{"compound": "tetragonal Ba2Ca2BiTe2Br", "space_group": "I4/mmm", "method": "DFT (r2SCAN)", "remark": "doubtful: the cell and its end members may not have kept one structure", "energy of mixing from Ba4BiTe2Br and Ca4BiTe2Br in the I4/mmm structure [meV/atom]": 65.78}
{"compound": "Ba3CaBiTe2Br", "space_group": "Immm", "method": "DFT (PBEsol)", "remark": "doubtful: the cell and its end members may not have kept one structure", "energy of mixing from Ba4BiTe2Br and Ca4BiTe2Br in the I4/mmm structure [meV/atom]": 34.70}